Simulation summary

* S₂Se₄Sn₃ (space group P-1, no. 2): r2SCAN+D3(BJ) (remark: doubtful: it includes the strain energy of another functional's geometry) alloy formation enthalpy from the P-3m1 parent compounds SnS₂ and SnSe₂ 3.549 meV atom⁻¹